DFT results

Q: What does HSE12s give for MoPt2Ag (P4/mmm)?
A: The theoretical band gap is 0.00 eV.

Task: estimate the HISS result for In5N3P2 (R-3m).
Answer: theoretical band gap 0.00 eV